With DFT-r2SCAN, we obtain for SrMnRuP2 (P4/mmm) a calculated density of 5.29 g/cc, a signed distance to the hull of all other phases (positive above) of -4 meV per atom, an E_coh of 4.64 eV per atom and a total DOS at the Fermi energy of 0.17 per eV per atom.

Calculations on Ce2Cr4Al3C3 (C2/m) with DFT-r2SCAN yield a modulus of rigidity of 96.6 GPa and a Young's modulus E of 228 GPa.

With DD-r²SCANH with spin-orbit coupling, we obtain for HfRbFrF6 (P6_3mc, hexagonal) a calculated band gap of 11.3 eV.

With DFT-r2SCAN, we obtain for Na2SiH6 (P-3m1, trigonal) a calculated density of 1.57 g/cc, a signed distance to the hull of all other phases (positive above) of -6 meV per atom and an E_coh of 2.45 eV per atom.

Calculations on Mn2O3 (R-3, rhombohedral) with r²SCAN+U yield a net spin moment of 0.0 μB/atom.

Calculations on CuNa2Sb (Cmcm, orthorhombic) with HSEsol yield a heat of formation of -0.4 eV per atom.

With r²SCAN+rVV10, we obtain for Cu3KO4 (P4/mmm, tetragonal) a modulus of rigidity of 31 GPa and a Young's modulus E of 81 GPa.

Calculations on Gd2CdGe2 (P4/mbm) with DFT-r2SCAN yield a net spin moment of 0.0 μB/atom.

Calculations on YAlO3 (Pnma) with an optimally tuned hybrid (PBE-based, with a spin-orbit correction) yield a calculated smallest vertical gap minus fundamental gap at the optimally tuned hybrid level of 0.00 eV.

Calculations on tetragonal CuMnAs (compare: mixture) with RPBE against the same mixture yield a RPBE reaction energy for formation from the competing phases of 72 meV per atom.

Calculations on CuPO4 (C2/c, monoclinic) with vdW-DF3-opt2 yield an average voltage vs. Li down to 1.5 V of 3.68 V, a specific capacity Q for Li at potentials ≥ 1.5 V of 507 mAh/g and a fraction of the capacity that full reduction of Cu could account for of 100 %.

Calculations on ScNbIn2 (P4/mmm) with DFT-r2SCAN yield a volume of 21 Å³ per atom.

With DFT-r2SCAN, we obtain for SrSbAs2 (C2/m, monoclinic) a heat of formation of -0.7 eV per atom.

Calculations on CdC2N2 (C2/m, monoclinic) with DFT-r2SCAN yield a calculated minimum direct band gap of 4.17 eV.

Calculations on TaO(PO4) (P4/nmm) with DFT-PBE yield a heat of formation of -2.6 eV per atom.

Calculations on LaBr (Fm-3m, cubic) with DFT-PBE yield a heat of formation of -1.2 eV per atom.